Computed values

Compound & System & Functional & Remark & Ionization energy I at the face with positive polarization charge [eV] & Ionisation potential at the negatively polarised face [eV] & Electron affinity (positive polarization face) [eV] & E_ea (negatively polarised face) [eV] & Calculated band gap E_g (counting any surface states) [eV] \\
\hline
freestanding (111)-oriented Hf0.5Zr0.5O2 thin film 5 cation layers thick, cut from the ferroelectric orthorhombic Pca2_1 phase & polar axis c, Hf and Zr in alternate planes, 1×2 cell, with 1 × (O²⁻ added on the positive face and O²⁻ taken off on the negative face) per 91 Å² cell & r2SCAN+rVV10 & not checked against measurements; the k-mesh can miss a band edge & 7.02 & 6.77 & 2.82 & 2.56 & 4.20 \\